1. pristine RuAl(110), surface Ru atom (bonded to 6 Al and 4 Ru, and to 2 C of the adsorbate; 0.2 Å above the adsorbate-free surface's top heavy atom; one of 2 alike) beside intact adsorbed (benzene)(1,3-cyclohexadiene)ruthenium, 1.00 nm⁻² coverage: r2SCAN+rVV10 (remark: partly dissociated, with a bond stretched by over 18%; at best metastable, as a reacted form is lower) smallest bonded Ru–Al distance 2.57 angstrom, largest bond length d(Ru–Al) 2.74 angstrom, shortest Ru–Ru bond length 2.97 angstrom, largest bond length d(Ru–Ru) 3.18 angstrom, minimum substrate–adsorbate bond length d(Ru–C) 2.22 angstrom, largest Ru(surface)–C(adsorbate) bond distance 2.28 angstrom